First-principles data

| formula | space group | functional | result |
|---|---|---|---|
| Th(HPO3)2 | P-3m1, no. 164 | r2SCAN+rVV10 | CBM effective mass 5.60 m_e |
| Fe2RuPt9 | P4/mmm | r2SCAN meta-GGA | mean Bader atomic volume of iron 9.5 Å³; mean Bader atomic volume of ruthenium 13.3 Å³; mean Bader atomic volume of platinum 16.1 Å³ |
| Ba2MgReO6 | Fm-3m | r2SCAN meta-GGA | mean Re spin magnetic moment including the spin polarization it induces 0.99 μ_B |
| thallium neptunium titanium oxide TlNpTiO6 | P312, no. 149 | r2SCAN shifted to the HSE06 gap + SOC | ordinary refractive index at 589 nm 2.56; n (E ∥ c, λ = 589 nm) 2.45 |